First-principles data

Within LDA, rhombohedral ordered Al0.5In0.5N [R-3m] (uniaxially strained by +2.25% along [0001]) is found to have a mean transverse strain of -0.359 %.
trigonal NbSiC2 [P3m1] (uniaxially strained by +2% along [11-20]) was studied in PBEsol, where its mean transverse strain equals -0.505 %.
Within PBEsol, Cd2SeTe [R-3m] (+2.4% uniaxial strain along [0001]) is found to have a mean transverse strain of -0.805 %.
tetragonal TiVZn6 [P4/mmm] (uniaxially strained by +0.5% along [110]) was studied in PBE, where its mean transverse strain equals -0.142 %.
rutile vanadium dioxide (uniaxially strained by +2% along [001]) was studied in PBEsol, where its mean transverse strain equals -0.577 %.
rhombohedral Li4AgInSn2 [R-3m] (uniaxially strained by +0.75% along [11-20]) was studied in PBE, where its mean transverse strain equals -0.204 %.
trigonal ordered Ta0.5Nb0.5N [P3m1] (uniaxially strained by +2% along [11-20]) was studied in PBEsol, where its mean transverse strain equals -0.479 %.
hexagonal WMo2C3 [P-6m2] (uniaxially strained by +1% along [1-100]) was studied in r²SCAN, where its mean transverse strain equals -0.201 %.